Formula & Space group & Functional & Atomic volume [Å3/atom] \\
\hline
Sc₃Ir₂Cu & P2/m & DFT-PBEsol & 16.3 \\
Ge₂Bi₂Se₅ & Cm & DFT (LDA) & 25.9 \\